Calculations on a sheet of HfZrSeS5 with HSEsol yield an electron affinity of 4.6 eV.
Calculations on monoclinic BaSeS (Cc, No. 9) with PBE+D3 yield a transverse speed of sound in a polycrystal of 1.694 km/s and an elastic Debye temperature of 179.6 K.
With HSE06@PBE, we obtain for Al substituting for In in InGa3Te2Se2 (P3m1) (1 in 4) a computed widest gap near the Fermi level of 1.044 eV and a computed gap between filled and empty levels of 1.044 eV.
Calculations on the (10-10) surface of Mg2SnZn3S3Se3 (P31m) (6.0 Å film) with GGA-PBE yield a computed band gap of 1.4 eV.
With GGA-PBE, we obtain for the neutral In vacancy in a sheet of InS (indium(II) sulfide) (36-atom supercell) a computed widest gap near the Fermi level of 1.488 eV and a computed gap between filled and empty levels of 0.000 eV.
With r²SCAN, we obtain for a (10-10)-oriented surface of wurtzite H4NF (film thickness 7.5 Å) an ionization potential of 7.1 eV.
With GGA-PBE, we obtain for tetragonal NiRuSi4 (P4/mmm, No. 123) (remark: doubtful) a density of states within about 0.4 eV of the Fermi level of 0.363 states/eV per atom.
Calculations on O incorporated on the N sublattice (site 4 of 4) in rhombohedral YSc6N7 (R-3m, No. 166) (14.3% O-doped) with optB88-vdW yield a density of states within about 0.4 eV of the Fermi level of 0.143 states/eV per atom.
Calculations on a (001)-oriented surface of monoclinic Al2Si2O7 (C2/c, No. 15) (film thickness 4.4 Å) with GGA-PBEsol yield an electron affinity of 2.5 eV.
Calculations on ReFe3 (P63/mmc) with GGA-PBEsol yield a lattice constant a of 5.028 Å, a lattice constant c of 4.007 Å, a density of 13.39 g/cm³, a mean distance to the nearest neighbour of 2.462 Å and a shortest distance between two atoms of 2.450 Å.
With optB88-vdW, we obtain for a two-dimensional structure of orthorhombic PdTa2Se5 (Cmcm, No. 63) (1 monolayer) a work function of 5.2 eV.
Calculations on a (100)-oriented surface of tetragonal GaBi (gallium bismide) (P4/nmm, No. 129) (film thickness 7.0 Å) with GGA-PBEsol (remark: doubtful: it includes the strain energy of another functional's geometry) yield a surface energy of 0.6 J/m2.
Calculations on a (100)-oriented surface of tetragonal YScPb (I4/mmm, No. 139) (film thickness 9.0 Å) with GGA-PBE yield a density of states within about 0.2 eV of the Fermi level of 1.522 states/eV per atom.
Calculations on Sb incorporated on the P sublattice (site 4 of 4) in trigonal Al3P2As (P3m1, No. 156) (sublattice concentration 1/16) with GGA-PBE yield a lattice constant a of 3.959 Å, a lattice constant c of 19.51 Å, a mean distance from the doped site to its 4 nearest neighbours of 2.592 Å and a change in volume per atom of 1.565 %.
Calculations on Mn incorporated on the Sn sublattice (site 2 of 2) in trigonal SnGe2 (P3m1, No. 156) (sublattice concentration 1/8) with r²SCAN (remark: doubtful: it includes the strain energy of another functional's geometry) yield a substitution energy of 1.0 eV.
With PET-OMat-S (machine-learned potential), we obtain for orthorhombic PtPdGe2 (Pmc21, No. 26) (remark: without LO-TO splitting) a highest zone-center phonon of 233 cm-1.
Calculations on a (0001)-oriented surface of corundum divanadium trioxide (film thickness 9.5 Å) with optB88-vdW yield a computed band gap of 0.0 eV. As measured, bulk V2O3 (phase not stated) has a band gap of 0.66 eV (low-temperature insulating phase).
With MACE-MPA-0 (machine-learned potential), we obtain for O incorporated on the N sublattice in hexagonal ScTaN2 (P63/mmc, No. 194) (sublattice concentration 1/16) a substitution energy of -1.4 eV.
Calculations on a (110)-oriented surface of orthorhombic MnFe2Ni3 (Pmmm, No. 47) (film thickness 4.0 Å) with GGA-PBEsol yield a work function of 4.8 eV.
With PET-OMat-S (machine-learned potential), we obtain for Fe2PtNiB2 (Fmm2) a volume of 10 Å³/atom.
Calculations on a (010)-oriented surface of monoclinic ordered Cd0.75Zn0.25O (C2/m, No. 12) (film thickness 4.9 Å) with r²SCAN0+D4 (remark: doubtful: the step to a band edge, which was taken from another method's bands, may not hold here) yield an ionization potential of 5.4 eV.
With HSE06@PBE, we obtain for rhombohedral ZnCl2 (zinc(II) chloride) (R-3m, No. 166) a computed band gap of 5.6 eV.
With CHGNet 0.3.0 (machine-learned potential), we obtain for a (010)-oriented surface of orthorhombic nickel monosilicide (Pnma, No. 62) (film thickness 5.1 Å) a surface energy of 1.4 J/m2.
With revPBE, we obtain for a (11-20)-oriented surface of trigonal MgHgZnS3 (P3m1, No. 156) (film thickness 7.9 Å) an ionization potential of 6.0 eV.